DFT results

formula & system & theory & remark & quadrupole coupling C_Q of ⁷¹Ga [MHz] \\
\hline
amorphous 1:4:1 indium-gallium-zinc oxide & Ga atom (bonded to 4 O at 1.84 to 1.89 Å) (the lower in coupling of 2 such), undefected host, quenched structure no. 3 & HSE06 on r2SCAN geometries & such values missed their lab check; a learned potential made the glass & 10.5 \\